First-principles data

When BuPO3H2 adsorbed on Si(100)-(2×1), with one Cl on each dimer atom (coverage 0.42 per nm², intact) is calculated with r²SCAN+rVV10 (remark: not checked against measurements; at best metastable, as a reacted form is lower in r2SCAN+rVV10; a bond of the surface opens), the Ead (negative values indicate attraction to the surface) is -0.83 eV.
When WO3 adsorbed on the W (110) facet is calculated with r²SCAN+rVV10//rev-vdW-DF2 (remark: the same calculation in rev-vdW-DF2 missed its lab check), the adsorption energy, with more negative values meaning stronger binding is -6.67 eV and the formation energy E_f with respect to solid tungsten and gaseous H2O and H2 is -3.00 eV.
When AlMe2(OiPr) adsorbed on β-Si3N4(0001) with 6.0 NH2 and 6.0 NH per nm² (coverage 0.67 per nm², intact) is calculated with rev-vdW-DF2//r²SCAN+rVV10 (remark: not checked against measurements; counts from the monomer, though the vapour can be largely dimers), the Ead (negative values indicate attraction to the surface) is -1.58 eV.
When MoF3 adsorbed on Si-terminated tetragonal MoSi2(112) is calculated with optB88-vdW//rev-vdW-DF2 (remark: the same calculation in rev-vdW-DF2 missed its lab check), the adsorption energy, with more negative values meaning stronger binding is -3.44 eV and the formation energy E_f with respect to solid molybdenum and gaseous HF and H2 is -2.27 eV.
We ran r²SCAN+rVV10//rev-vdW-DF2 on adsorbed I atom on Ir(111) (remark: the same calculation in rev-vdW-DF2 missed its lab check) and found that its adsorption energy, with more negative values meaning stronger binding is -3.35 eV and its formation energy w.r.t. HI(g) + H2(g) is -2.26 eV.
We ran r²SCAN+rVV10 on Al(NMe2)3 adsorbed on α-cristobalite SiO2(101) with 4.9 single silanols per nm² (coverage 0.61 per nm², intact) (remark: this method missed its lab check; counts from the monomer, though the vapour can be largely dimers; at best metastable, as a reacted form is lower in r2SCAN+rVV10) and found that its Ead (negative values indicate attraction to the surface) is -1.59 eV.
We ran r²SCAN+rVV10 on adsorption system of WF6 on hydroxylated Al2O3(0001) (α phase), 15.3 bridging OH nm^-2 (coverage 0.73 per nm², intact) (remark: not checked against measurements; a bond of the surface opens) and found that its Ead (negative values indicate attraction to the surface) is -0.89 eV.
When adsorbed atomic O on (2×1) Ge(100) in which every dimer has one SH at one end and one H at the other, the SH ends all on the same side of the row (coverage 0.78 per nm²) is calculated with rev-vdW-DF2//r²SCAN+rVV10 (remark: not checked against measurements; a bond of the surface opens), the Ead (negative values indicate attraction to the surface) is -5.54 eV and the energy of adsorption from half an isolated O2 molecule is -2.46 eV.
When RuCpEt(CO)2 adsorbed on hydroxylated monoclinic HfO2(-111), with 2.3 terminal OH and 2.3 bridging OH per nm² (coverage 0.76 per nm², intact) is calculated with ωB97M-V//r²SCAN+rVV10 (remark: not checked against measurements), the Ead (negative values indicate attraction to the surface) is -1.24 eV.
We ran RPBE//rev-vdW-DF2 on POF3 adsorbed on Ru(0001) (remark: the same calculation in rev-vdW-DF2 missed its lab check; some starts fell apart, so it may be short-lived) and found that its adsorption energy, with more negative values meaning stronger binding is 0.01 eV and its reaction energy of formation from gaseous H2O, PH3, HF and H2 is -1.21 eV.
We ran rev-vdW-DF2//r²SCAN+rVV10 on AlCl3 on GaN(0001) carrying Cl at a 3:4 ratio to the top Ga atoms (coverage 0.95 per nm², intact) (remark: not checked against measurements; the slab has an unscreened polarization field; counts from the monomer, though the vapour can be largely dimers) and found that its Ead (negative values indicate attraction to the surface) is -0.49 eV.
When Si2H6 adsorbed on the CO-precovered Si-terminated CoSi2(111) surface (3.6 CO/nm²) (1.12 nm² cell) is calculated with optB88-vdW//rev-vdW-DF2 (remark: the same calculation in rev-vdW-DF2 missed its lab check on clean surfaces), the adsorption energy, with more negative values meaning stronger binding is -0.51 eV and the ΔΔE_ads vs. clean surface (positive = weaker binding) is -0.08 eV.